Simulation summary

crystal, symmetry, case, observed, functional, remark, result
MoSeTe, No. 8, -, -, LDA, doubtful, average electron effective mass 0.61 m_e
IrPtCoAl3 (110) surface, No. 99, t_film = 8.1 Å, -, PBEsol, -, WF 5.03 eV
BaLaGaO4 (100) surface, No. 107, t_film = 9.9 Å, -, CHGNet 0.3.0 (machine-learned potential), -, surface energy σ 0.67 J/m²
Pd2SiGe, Pmc21, "(010) surface, 12.3 Å film", -, LDA, -, electronic density of states near the Fermi level (within about 0.2 eV) 0.418 states/eV per atom
cubic AlAs (110) surface, -, t_film = 4.1 Å, -, PBEsol, doubtful: it includes the strain energy of another functional's geometry, surface energy σ 0.67 J/m²
Ru3Rh, No. 221, -, -, r2SCAN, -, S-wave velocity of the polycrystalline material 4.163 km s⁻¹; elastic-constant Debye temperature T_D 575.4 K
Pb7S6Se (100) surface, No. 12, t_film = 8.6 Å, -, PBE, -, IP 4.68 eV
Cu2O, No. 224, -, band gap = 2.0 eV (cuprite), rSCAN, -, computed largest spacing between adjacent energy levels near the Fermi level 0.888 eV; computed energy of the lowest unoccupied state relative to the highest occupied state 0.888 eV
TiTaSi4, -, "(110)-oriented slab, ≈8-Å-thick layer with the outermost Si substituted by Ge, indices in the ordered crystal's lattice basis", -, PBEsol, -, computed band gap 0.00 eV
ordered In0.4Ga0.6P (11-20) surface, No. 160, t_film = 4.0 Å, -, LDA, doubtful: it includes the strain energy of another functional's geometry, surface energy σ 0.71 J/m²
Sc2In2AlN5, No. 160, "neutral H interstitial defect, vs. pure elements, 40 atoms/cell", -, PET-OMat-S (machine-learned potential), -, E_form 1.13 eV
W6Mo, R-3, "(11-20) surface, 11.9 Å film", -, PW91, -, electronic density of states near the Fermi level (within about 0.2 eV) 0.667 states/eV per atom
ordered LiSe0.25S0.75, No. 156, -, -, PBEsol, -, formation energy per atom -0.94 eV atom⁻¹
WC-type NbN, No. 187, at a (0001) biaxial strain of -0.5%, -, PBE, -, electronic density of states near the Fermi level (within about 0.4 eV) 0.121 states/eV per atom
Ge4S2TeSe, No. 7, -, -, rev-vdW-DF2, -, formation energy per atom -0.25 eV atom⁻¹
K2SbNbO6, No. 38, "substitutional N on the O site (next to 2 Nb), 8.33% N-doped", -, LDA, -, total spin moment m_s of the cell 1.041 Bohr magnetons; max. atomic spin moment m_s 0.716 Bohr magnetons